First-principles data

Calculations on the (10-11) surface of Zr4SiC2 (P63/mmc) with r²SCAN yield a work function of 3.2 eV. Calculations on NiGeTeO₆ (P312) (temperature: 300, mass of: Ge, mass: 47.9) with Boltzmann equation in r²SCAN+U, with Ge's mass set to 47.9 yield a mean width of the phonons, as a share of their frequency, at 300 K by the Boltzmann equation in r2SCAN+U, with one element's mass changed of 1.01 %, a share of the lattice thermal conductivity that is tunnelling between modes at 300 K by the Boltzmann equation in r2SCAN+U, with one element's mass changed of 1.48 %, a share of the heat-carrying phonons' scattering that is by four-phonon collisions at 300 K by the Boltzmann equation in r2SCAN+U, with one element's mass changed of 4.2 % and a free path beyond which half of the heat is carried at 300 K by the Boltzmann equation in r2SCAN+U, with one element's mass changed of 53.9 nm. With r²SCAN, we obtain for BaInO3 (Pm-3m) a shear modulus of 47 GPa and a Young's modulus of 124 GPa. Calculations on HP-LaPtSn with r²SCAN+rVV10 yield a net magnetic moment of 0.0 μB per atom. With r²SCAN+rVV10, we obtain for Mg₄MnTe₅ (I4̄) a shear modulus of 13 GPa and a Young's modulus of 35 GPa. Calculations on Sr₃Mo₂O₉ (R3̄c) with HSE yield a calculated band gap of 4.2 eV. Calculations on Sc₃Al₅O₁₂ (R3̄) with r²SCAN yield a formation energy of -3.4 eV per atom. With r²SCAN+rVV10, we obtain for chromium antimony trisulfide (CrSbS₃) (Pnma) a volume of 20 Å³ per atom. With r²SCAN, we obtain for Cu₃In (P6₃/mmc) a formation energy of 0.0 eV per atom. Calculations on the Sc₂CuGa₈ (100) surface (P4/mmm) with r²SCAN yield a surface energy of 1.0 J/m². With r²SCAN, we obtain for ZrRu₃B (Pm3̄m) a formation energy of -0.5 eV per atom. With AMSET without the carriers' screening of phonons (r²SCAN's bands fitted to HSE06's, with spin-orbit coupling), we obtain for Li₂HgSiTe₄ (I4̄2m) a Seebeck coefficient with 10¹⁹ electrons per cm³ at 900 K by AMSET of -328 μV/K, a rate at which polar phonons scatter electrons in the pure crystal at 900 K of 187.4 per ps and a share of polar phonons in the pure crystal's scattering of electrons at 900 K of 89 %.